DFT results

Crystal, Space group, System, Theory, Remark, Result
SD-Li2PNO2, -, (010) plane strained biaxially by +1%, r2SCAN meta-GGA, -, lowest q = 0 optical phonon frequency ν_opt (minus sign if imaginary) 200.1 cm-1; average high-frequency dielectric constant 2.845; long-wavelength index of refraction (isotropic average) 1.687
AlB5N3P3, "Cm, monoclinic", -, PET-OMAD-S+D3(BJ) (machine-learned potential), -, lowest q = 0 optical phonon frequency ν_opt (minus sign if imaginary) 59.03 cm-1
GeSi2N4, "P21/m, monoclinic", -, DFT (PBEsol), -, lowest q = 0 optical phonon frequency ν_opt (minus sign if imaginary) 135.2 cm-1; average high-frequency dielectric constant 4.547; long-wavelength index of refraction (isotropic average) 2.132
ordered W0.5Mo0.5, "Cmmm, orthorhombic", (010) plane strained biaxially by +1%, PET-OMat-S (machine-learned potential), -, lowest q = 0 optical phonon frequency ν_opt (minus sign if imaginary) 127.7 cm-1
VMoN2, P-3m1, -, r2SCAN meta-GGA, -, lowest q = 0 optical phonon frequency ν_opt (minus sign if imaginary) 223.1 cm-1
Ba2Si, Fm-3m, -, BLYP+D3(BJ), -, lowest q = 0 optical phonon frequency ν_opt (minus sign if imaginary) 83.62 cm-1
MoS2, -, "two-dimensional structure, in-plane εxx = εyy = -2.4%", PET-OMat-S (machine-learned potential), -, lowest q = 0 optical phonon frequency ν_opt (minus sign if imaginary) 284.1 cm-1
Co5MgO6, "Cm, monoclinic", -, rigid-ion Morse (force field), -, lowest q = 0 optical phonon frequency ν_opt (minus sign if imaginary) 78.58 cm-1
NbNaOH3, "P-1, triclinic", -, SevenNet-l3i5 (machine-learned potential), doubtful: it relaxed to a cell whose proportions differ from the given one's by over 8%, lowest q = 0 optical phonon frequency ν_opt (minus sign if imaginary) -143.9 cm-1
chalcopyrite GaCuTe2, "I-42d, tetragonal", -, DFT (PBE), -, lowest q = 0 optical phonon frequency ν_opt (minus sign if imaginary) 56.04 cm-1
Ni3Co, "Cmmm, orthorhombic", -, MEAM (force field), -, lowest q = 0 optical phonon frequency ν_opt (minus sign if imaginary) 162.9 cm-1
In2Ni, "Fm-3m, cubic", -, DFT (PBEsol), -, lowest q = 0 optical phonon frequency ν_opt (minus sign if imaginary) 140.6 cm-1